## Ba2AlGa3O8 [P1]
HSE06 results
remark: doubtful
hole effective mass (harmonic mean over directions): 3.898 m0